cubic Pb2MgTeO6
functional: HSE06+D3
total magnetic moment per atom: 0.0 Bohr magnetons per atom

ZrGa4C4 (P-3m1)
functional: r²SCAN
total magnetic moment per atom: 0.0 Bohr magnetons per atom

orthorhombic Mg2TaN3 (Cmc2_1, #36)
functional: r²SCAN
total magnetic moment per atom: 0.0 Bohr magnetons per atom

orthorhombic ScTe3 (Cmcm, #63)
functional: r2SCAN+rVV10
total magnetic moment per atom: 0.0 Bohr magnetons per atom